Simulation summary

When an In atom (bonded to 6 O; to 5 O without the defect; 3.43 Å from the defect) at an O vacancy holding one H (charge +1; as H on metal; the missing O was bonded to 1 In, 2 Ga and 1 Zn; nearest metals Ga at 1.8 Å, Zn at 2.2 Å, In at 2.4 Å, Ga at 3.1 Å and Zn at 3.5 Å) in non-crystalline In–Ga–Zn oxide with [In]:[Ga]:[Zn] = 2:3:1 is calculated with LAK on r2SCAN geometries (remark: such values missed their lab check, which had only other elements; a learned potential made the glass; includes a lasting rearrangement of the glass), the C_Q (e²qQ/h) of ¹¹⁵In is 249 MHz.
We ran r²SCAN on an O atom (bonded to 1 Ga and 3 Zn; 2.57 Å from the defect) at an O vacancy (charge 0; the missing O was bonded to 2 Ga and 2 Zn; nearest metals Ga at 1.2 Å, Ga at 1.6 Å, Zn at 2.4 Å, Zn at 2.4 Å and Zn at 3.4 Å) in amorphous GaZnO_x (Ga/Zn = 1/1) (remark: such values missed their lab check; a learned potential made the glass) and found that its ¹⁷O quadrupole coupling constant (C_Q) is -3.07 MHz and its EFG asymmetry parameter η is 0.60.
We ran LAK on r2SCAN geometries on an O atom (bonded to 2 In and 2 Zn; 3.32 Å from the defect) at an O vacancy holding one H (charge -1; as H on metal; the missing O was bonded to 2 In and 2 Zn; nearest metals Zn at 1.5 Å, In at 1.7 Å, Zn at 2.1 Å, In at 2.5 Å and In at 3.5 Å) in non-crystalline In–Ga–Zn oxide with [In]:[Ga]:[Zn] = 2:1:3 (remark: such values missed their lab check; a learned potential made the glass; it may ionize in a larger cell; metals trap two of the electrons, and in HSE06 such forms are almost never as stable as charge +1; the sign means little, as η is near 1) and found that its ¹⁷O quadrupole coupling constant (C_Q) is -1.68 MHz.
When a Zn atom (neighbours O at 1.88, 2.05, 2.07 and 2.41 Å; H at 1.80 Å; nearest metal In at 2.83 Å; 1.8 Å from the defect) at an O vacancy holding one H (charge -1; as H on metal; the missing O was bonded to 1 Ga and 2 Zn; nearest metals Zn at 1.6 Å, Ga at 1.6 Å, Zn at 2.6 Å, Zn at 2.7 Å and Zn at 3.4 Å) in non-crystalline In–Ga–Zn oxide with [In]:[Ga]:[Zn] = 2:1:1 is calculated with r²SCAN (remark: such values missed their lab check; a learned potential made the glass; it may ionize in a larger cell; metals trap two of the electrons, and in HSE06 such forms are almost never as stable as charge +1), the ⁶⁷Zn NMR quadrupolar coupling parameter C_Q is 31.9 MHz and the EFG asymmetry parameter η is 0.44.